Simulation summary

Within CHGNet 0.3.0 (machine-learned potential), orthorhombic Co3NiSi8 [Cmmm, no. 65] (ε_biax = -1.6% in the (010) plane) is found to have a volume of 12.8 Å³ per atom.
Within PBE+D3(BJ), triclinic ordered PtS0.5Se1.5 [P-1, no. 2] is found to have a density of states within about 0.4 eV of the Fermi level of 0.224 states/eV per atom and an energy relative to the P21/m order of 1.161 meV/atom.
GeSi3O8 [P312] (P312 order with 50% unlike pairs) was studied in r2SCAN meta-GGA, where its energy relative to the P3 order equals 0.067 meV/atom.
A sheet of SnSSe (uniaxial ε = +2.4% along the shortest lattice translation) was studied in r2SCAN meta-GGA, where its electron effective mass equals 0.35 electron masses.
orthorhombic ordered Sn0.25Ge0.5Si0.25O2 [Imm2, no. 44] was studied in HSE06@PBE, where its calculated smallest direct gap equals 3.732 eV.
Within EAM (force field), tetragonal PdPtNi2 [P4/mmm, no. 123] (remark: without LO-TO splitting) is found to have a highest zone-center phonon of 252 cm⁻¹.
rhombohedral Al10CoTa [R-3, no. 148] (ε_biax = -1.6% in the (0001) plane) was studied in DFT (PBEsol), where its density of states within about 0.4 eV of the Fermi level equals 0.353 states/eV per atom, its energy relative to the unstrained cell equals 5.451 meV/atom and its mean in-plane stress, positive in tension equals -3.689 GPa.
Within r2SCAN meta-GGA, rhombohedral CrTiC2 [R-3m, no. 166] (ε_biax = -0.8% in the (11-20) plane) is found to have a density of states within about 0.2 eV of the Fermi level of 0.442 states/eV per atom and a mean Fermi velocity of 3.139 10⁵ m/s.
rhombohedral V3Li2SeO8 [R-3m, no. 166] was studied in PBE+U, where its lattice constant a equals 5.994 Å and its lattice constant c equals 14.92 Å.
Within DFT (PBEsol), rhombohedral Nb3TiC2N2 [R3m, no. 160] ([11-20] axis strained uniaxially by +1.5%) is found to have a lattice constant c of 30.26 Å, a density of 7.415 g/cm³, a mean distance to the nearest neighbour of 2.165 Å, a shortest distance from N to its first shell of neighbours of 2.186 Å, a longest distance from N to its first shell of neighbours of 2.255 Å and a mean transverse strain of -0.369 %.
Within MACE-MPA-0+D3(BJ) (machine-learned potential), orthorhombic ordered In0.25Ga0.25Al0.5Sb [Pmm2, no. 25] is found to have a formation energy of -0.08 eV per atom.
rhombohedral ordered Ge0.7Si0.3 [R3m, no. 160] (ε_biax = -0.8% in the (10-10) plane) was studied in DFT (PBE), where its hole mass (harmonic mean over directions) equals 0.077 m_e, its energy relative to the unstrained cell equals 1.518 meV/atom and its mean in-plane stress, positive in tension equals -1.308 GPa.
Within PET-MAD-S 1.6 (machine-learned potential), TaWN2 [Pmm2] (Pmm2 order with 17% unlike pairs) is found to have a volume of 10.4 Å³ per atom.
Within DFT (PBE), a sheet of Pb2SSe is found to have a mean in-plane Young's modulus of the sheet of 37.55 N/m.
rhombohedral Al4C2Ge [R3m, no. 160] was studied in DFT (PBE), where its density of states at the Fermi level equals 0.246 states/eV per atom.
Within DFT (PBEsol), tetragonal RhLaGe3 [I4mm, no. 107] is found to have a density of states within about 0.2 eV of the Fermi level of 0.331 states/eV per atom.
trigonal ZnMgSbI [P3m1, no. 156] was studied in SevenNet-0 (machine-learned potential) (remark: doubtful: it relaxed to a cell whose proportions differ from the given one's by over 8%), where its shear modulus (Hill average) equals 7.90 GPa, its Young's modulus (Hill average) equals 21.94 GPa, its elastic constant C11 equals 40.21 GPa, its elastic constant C12 equals 28.33 GPa, its elastic constant C13 equals 24.93 GPa and its elastic constant C33 equals 64.45 GPa.
ScAlN2 [P4/mmm] was studied in DFT (PBEsol), where its lattice constant a equals 3.033 Å, its lattice constant c equals 4.310 Å, its density equals 4.185 g/cm³ and its mean distance to the nearest neighbour equals 2.145 Å.
Within revPBE+D3(BJ), orthorhombic AlAgOSe [Pmm2, no. 25] (pressurized to 0.5 GPa) (remark: doubtful) is found to have a density of states within about 0.2 eV of the Fermi level of 0.124 states/eV per atom.
Within r2SCAN meta-GGA, rhombohedral PbSi7 [R3m, no. 160] is found to have a lowest optical phonon at the zone centre (negative if imaginary) of 49.85 cm⁻¹.
tetragonal CdAg2GeSe4 [I-42m, no. 121] was studied in r2SCAN meta-GGA (remark: without LO-TO splitting), where its highest zone-center phonon equals 267 cm⁻¹.
rhombohedral NiO [R-3m, no. 166] (ε_biax = +3% in the (11-20) plane) was studied in MS2, where its magnetic moment equals 0.00 μB per atom.
tetragonal ZrNbO4 [P-4m2, no. 115] ((100)-plane biaxial strain: +1.5%, cell clamped out of plane) was studied in DFT (PBE), where its mean distance to the nearest neighbour equals 2.058 Å, its shortest distance from Nb to its first shell of neighbours equals 2.037 Å and its longest distance from Nb to its first shell of neighbours equals 2.054 Å.
zinc-blende CdS [F-43m, no. 216] (ε = +1.5% along [111], all other strain components zero) was studied in revPBE, where its calculated band gap equals 1.14 eV. In the lab, unstrained CdS (sphalerite, F-43m) shows a band gap of 2.42 eV (298 K).
orthorhombic ordered Mo0.25W0.75 [Ama2, no. 40] was studied in optB88-vdW (remark: doubtful), where its density of states within about 0.2 eV of the Fermi level equals 0.437 states/eV per atom.
Within AM05, CoPtGeSi [Pmn21] (remark: doubtful: it includes the strain energy of another functional's geometry) is found to have a formation energy of -0.55 eV per atom.
Within DFT (PBEsol), hexagonal SbTe [P63/mmc, no. 194] (initialized in the NiAs-type phase) is found to have a density of states within about 0.2 eV of the Fermi level of 0.531 states/eV per atom, a mean Fermi velocity of 9.220 10⁵ m/s and an energy relative to the P-3m1 structure of 165.4 meV/atom.
Within DFT (PBEsol), gamma-TiAl [P4/mmm] is found to have a density of states within about 0.2 eV of the Fermi level of 0.900 states/eV per atom, a mean Fermi velocity of 3.726 10⁵ m/s, a shear modulus (Hill average) of 70.19 GPa, a Young's modulus (Hill average) of 175.6 GPa, a Poisson's ratio (Hill average) of 0.251 and a longitudinal speed of sound in a polycrystal of 7.351 km/s. When TiAl (γ, P4/mmm) is measured, the shear modulus is 75.7 GPa (298 K), the Young's modulus is 170 GPa (298 K, approximate) and the Poisson's ratio is 0.238.
Within DFT (PBEsol), orthorhombic BSb [Fmm2, no. 42] is found to have a calculated band gap of 0.00 eV.
Sn4S3Se5 [Cm] (Cm order with 50% unlike pairs) was studied in DFT-LDA (remark: doubtful: it includes the strain energy of another functional's geometry), where its formation energy equals -0.41 eV per atom.
Within PBE+D3(BJ), monoclinic WSSe [Cm, no. 8] is found to have a hole mass (harmonic mean over directions) of 0.745 m_e.
orthorhombic Zn4W3Nb3 [Amm2, no. 38] was studied in DFT (PBE), where its volume equals 15.8 Å³ per atom.